Simulation summary

r2SCAN+D3(BJ) predicts that F (P6₃/m, hexagonal) has a lowest zone-center optical phonon frequency (negative if imaginary) of -58.91 cm-1.
DFT-r2SCAN predicts that Mo1 N1 Zr1 (Pmn2₁, orthorhombic) has an electrical resistivity at 300 K of 37.9 uOhm cm.
rSCAN predicts that N4 Nb1 Ta1 Ti2 (P3m1, trigonal) has a density of states within about 0.2 eV of the Fermi energy of 0.368 states/eV per atom.
DFT-HSE06 gives Co1 Rh1 Si4 (P4/mmm, tetragonal) a density of states within about 0.4 eV of the Fermi energy of 0.173 states/eV per atom.